Q: What does HSE give for a (110) thin film of HfPbPt (about 11 Å thick, with silicon in place of the outermost lead)?
A: The calculated band gap is 0.00 eV.

Task: estimate the WC result for a substitutional Ni impurity at the Fe site (Ni_Fe) in D019 Fe3Ge (dopant: Ni, 5.56%).
Answer: density of states within about 0.4 eV of the Fermi level 0.765 states/eV per atom, spin polarisation near the Fermi level -28.79 %, net spin moment of the cell 38.44 μB and largest spin moment on one atom 2.342 μB

Q: What does r2SCAN+SOC give for orthorhombic I5Na4Tl [Immm, #71]?
A: The calculated smallest direct gap is 3.068 eV.

Q: What does GGA-PBEsol give for a neutral Ag-on-Au antisite defect (Ag_Au) in tetragonal AgAuIn [I4mm, #107] (27 atoms per supercell)?
A: The density of states within about 0.4 eV of the Fermi level is 0.318 states/eV per atom.

Task: estimate the HSE result for a two-dimensional structure of BiCuZn (remark: doubtful).
Answer: density of states within about 0.4 eV of the Fermi level 0.208 states/eV per atom

Q: What does GGA-PBEsol give for a substitutional Na impurity at the Ca site (Na_Ca) in hexagonal CaFe2Ni3 [P6/mmm, #191] (sublattice concentration 1/6)?
A: The density of states within about 0.4 eV of the Fermi level is 0.774 states/eV per atom, the spin polarisation near the Fermi level is -56.39 %, the net spin moment of the cell is 42.54 μB and the largest spin moment on one atom is 2.736 μB.

Task: estimate the r²SCAN result for a neutral missing Ga atom (v_Ga) in rhombohedral Fe4GaGe3 [R3, #146] (32 atoms per supercell).
Answer: density of states within about 0.4 eV of the Fermi level 0.600 states/eV per atom, spin polarisation near the Fermi level -41.21 %, net spin moment of the cell 32.75 μB and largest spin moment on one atom 2.500 μB

Task: estimate the r²SCAN result for a neutral missing Ir atom (v_Ir) (13-fold site) in tetragonal Al2Ir3Ta [P4/mmm, #123] (24 atoms per supercell).
Answer: mean outward shift of the defect site's first shell of neighbours -0.017 Å and largest shift of a host atom 0.086 Å

Q: What does GGA-PBEsol give for a neutral B-on-Ni antisite (12-fold site) in Fe3Ni20B6 [Fm-3m] (29-atom cell)?
A: The largest shift of a host atom is 0.262 Å.

Q: What does AM05 give for orthorhombic Ga2In3MgO8 [Imm2, #44]?
A: The density of states within about 0.4 eV of the Fermi level is 0.091 states/eV per atom.

Q: What does HSE give for a two-dimensional structure of rhombohedral At2Pb [R-3m, #166] (2-layer stack)?
A: The calculated smallest direct gap is 2.575 eV and the hole mass (harmonic mean over directions) is 1.117 m_e.

Task: estimate the r²SCAN result for a substitutional B impurity at the C site (B_C) in tetragonal CN3Zr4 [P4/mmm, #123] (sublattice concentration 1/4).
Answer: lattice constant a 3.271 Å, lattice constant c 9.274 Å, mean distance from the doped site to its 6 nearest neighbours 2.323 Å and change in volume per atom 0.718 %

Task: estimate the GGA-PBEsol result for tetragonal Ge4NiPt3Ti4 [P-4m2, #115].
Answer: shear modulus (Hill average) 68.72 GPa, Young's modulus (Hill average) 181.0 GPa, elastic constant C11 260.9 GPa and elastic constant C12 92.29 GPa

Q: What does GGA-PBEsol give for the (11-20) surface of HfWN [P3m1] (7.8 Å film)?
A: The density of states within about 0.2 eV of the Fermi level is 0.618 states/eV per atom.

Q: What does PET-OMat-S (machine-learned potential) give for rhombohedral HfNi2Ti [R-3m, #166] (remark: without LO-TO splitting)?
A: The highest zone-center phonon is 250 cm⁻¹.

Q: What does HSE give for SrGeF6 [R-3]?
A: The calculated widest gap near the Fermi level is 8.785 eV and the calculated gap between filled and empty levels is 8.785 eV.